crystal, space group, system, theory, remark, result
stibnite Sb2S3, Pnma, "Pd substituting for Sb (3-fold site), 1 in 16", DFT-PBEsol, "doubtful: the moment doesn't fit the electron count, so bands are partly filled on this k-mesh", total spin moment per cell 0.643 Bohr magnetons; maximum local spin moment 0.086 Bohr magnetons
Ti2Si, P63/mmc, "(11-20) surface, 8.8 Å film", DFT (LDA), doubtful, work function Φ 4.5 eV
BiInPt5, P4/mmm, -, r2SCAN+SOC, -, D(E) averaged from about 0.4 eV below to about 0.4 eV above E_F 0.371 states/eV per atom
magnesium pyrosulfate (MgS2O7), P-1, "antimony substitutional on magnesium (Sb_Mg) (site 1 of 2), 25% Sb", DFT-r2SCAN, -, total spin moment per cell 1 Bohr magnetons; maximum local spin moment 0.326 Bohr magnetons
SnGaPt2Ca(101) surface, P4/nmm, 7.9 Å film, rVV10, -, work function Φ 3.6 eV
SrLaO4, Cm, "(010) surface, 6.1 Å film", PET-MAD-S 1.6 (machine-learned potential), -, surface formation energy 0.9 J/m^2
Al3B2N5, R3m, "neutral vacant aluminum site (Va_Al) (site 2 of 3), 40-atom cell", DFT-HSE06, "doubtful: the moment doesn't fit the electron count, so bands are partly filled on this k-mesh", computed largest gap near E_F 1.332 eV; computed highest occupied to lowest unoccupied eigenvalue gap 0.000 eV; total spin moment per cell 1.5 Bohr magnetons; maximum local spin moment 0.632 Bohr magnetons
Pd5CuGa6, Cmmm, "(010) surface, 13.0 Å film", HISS, -, computed energy gap 0.0 eV
SnAg3La4(100) surface, I4/mmm, 5.4 Å film, DFT-PBEsol, -, surface formation energy 0.8 J/m^2
TiTa2C3, P-3m1, "chlorine substitutional on carbon (Cl_C) (site 4 of 4), 1 in 24", SevenNet-0 (machine-learned potential), -, substitution energy E_sub 1.9 eV
GaCo2Zr5, I4/mcm, "aluminum substitutional on gallium (Al_Ga), 1 in 4", DFT-r2SCAN, -, D(E) averaged from about 0.4 eV below to about 0.4 eV above E_F 1.011 states/eV per atom
YWN3, Ama2, -, vdW-DF-C09, doubtful: it includes the strain energy of another functional's geometry, formation enthalpy -1.4 eV per atom
Hg4S2SeTe, Pmm2, "neutral Hg-on-Te antisite, 32-atom cell", PBEsol+D3(BJ), -, computed largest gap near E_F 0.266 eV; computed highest occupied to lowest unoccupied eigenvalue gap 0.266 eV
Zn4La4Si3Ge, C2, -, DFT-HSE06, "doubtful: the cells may differ in a second way, such as a distortion that only some of them made, so their differences needn't come from the stated change", ΔE_mix vs. I-4m2 LaZnSi and I-4m2 LaZnGe 0.064 meV/atom
ReNbSe4, Pm, -, r2SCAN-L, -, computed energy gap 0.7 eV
Ni9PtMn2(0001) surface, P-3m1, 6.1 Å film, DFT-PBEsol, -, mean nearest-neighbour distance 2.482 Å; film thickness (nucleus to nucleus) 4.264 Å; shortest interatomic distance d_min 2.472 Å